According to r²SCAN, cobalt diarsenide (CoAs₂) [Pbca, orthorhombic] has a mass per unit volume of 7.59 g/cm^3, an E_compound − E_competing phases of 35 meV/atom and an atomisation energy per atom of 3.73 eV per atom. In experiments on CoAs2 (P21/c), the density is 7.2 g/cm³.

At the r²SCAN level, Ba₂AgReO₆ [Fm3̄m, cubic] shows a mass per unit volume of 7.34 g/cm^3, an E_compound − E_competing phases of 20 meV/atom and an atomisation energy per atom of 5.34 eV per atom.

According to r²SCAN+rVV10, CuMgNi₃O₅ [C2/m, monoclinic] has a mass per unit volume of 6.23 g/cm^3 and an atomisation energy per atom of 4.96 eV per atom.

At the PBE level, Co₆IrPd [Fm3̄m, cubic] shows a mass per unit volume of 11.23 g/cm^3, an E_compound − E_competing phases of 54 meV/atom, an atomisation energy per atom of 5.09 eV per atom and an electronic DOS g(EF) of 1.40 per eV per atom.